Fm-3m ErAs(100) on Fm-3m PbSe(110), fit 3 was studied in r2SCAN+rVV10 with HSE06 band edges (remark: this method failed a lab check: a barrier's change between two metals on one substrate; 4f levels left out), where its Schottky barrier Φ_p equals 0.647 eV.
a GaN channel with an a-Al2Ti2O7 dielectric was studied in r2SCAN with hybrid band edges (remark: a learned potential made the glass), where its valence band discontinuity (barrier for holes from GaN into Al2Ti2O7) equals 1.24 eV.